When CH3N3O2Se (P-1) (8 GPa) is calculated with DFT (LDA), the computed Eg (direct) is 3.380 eV.
When Zr3Sr2O8 (C2/m) (12 GPa) is calculated with hybrid DFT (HSE06), the computed energy band gap is 5.60 eV.
We ran DFT (PBEsol) on cesium diuranate (C2/m) ((001) plane strained biaxially by +2.25%) (remark: without LO-TO splitting) and found that its highest optical phonon frequency at Γ is 774 cm^-1.
We ran DFT (r2SCAN) on ordered Sn0.5Ge0.5Pb3 (Pmm2) and found that its atomic volume is 38.5 A^3/atom.